Within r2SCAN+rVV10, orthorhombic Rb3FeCl5 in #63 is found to have a volume per atom of 27.5 Å³ per atom.